{"formula": "ZnMg2O3(10-10) surface", "sg": "P-3m1", "case": "5.2 Å thin film", "xc": "HSE", "electron affinity χ [eV]": 3.90}
{"formula": "NbTaLiNaO6", "sg": "R3", "case": "Na-site K (K(Na)), site fraction 1/4", "xc": "GGA-PBE", "remark": "doubtful", "energy of substitution [eV]": 0.55}
{"formula": "AlSc3YN5", "sg": "Cm", "case": "neutral N vacancy (V(N)) (next to 4 Sc and 2 Y), 50-atom host supercell, chemical potentials taken from the elemental phases", "xc": "r2SCAN+D3(BJ)", "remark": "doubtful: it includes the strain energy of another functional's geometry", "ΔEf [eV]": 4.21}
{"formula": "GeSi2C2Sn", "sg": "P3m1", "case": "Al substituting for Si (next to 4 C), 1 in 8", "xc": "GGA-PBEsol", "energy of substitution [eV]": -0.95}